Simulation summary

CsCdBiBr6 (P312) / HISS / computed smallest valence-to-conduction band gap at the same k-point: 4.762 eV
AuBiS2 (gold bismuth sulfide) (R-3m, rhombohedral), -0.75% (0001) biaxial strain / DSH / computed smallest valence-to-conduction band gap at the same k-point: 2.681 eV
cadmium silicon diphosphide chalcopyrite, uniaxial ε_[100] = +1.5%, ε⊥ = 0 / HSE06 / computed smallest valence-to-conduction band gap at the same k-point: 2.008 eV / total energy per atom referenced to zero strain: 1.898 meV atom⁻¹ / uniaxial stress σ (positive in tension): 1.896 GPa [lab value: unstrained CdSiP2 (I-42d): smallest direct gap 2.71 eV (300 K, reflectance spectra)]
Au2CdSiTe4 (I-4, tetragonal), cell parameters taken from Au2ZnSiTe4 / HSE06 / computed smallest valence-to-conduction band gap at the same k-point: 0.730 eV